{"formula": "V2CAs MAX phase", "xc": "BLYP", "longitudinal velocity of sound [km s⁻¹]": 7.03, "transverse sound velocity [km s⁻¹]": 4.00, "θ_Debye [K]": 569, "lab value": "Debye temperature = 444 K (211 MAX phase, calorimetric)"}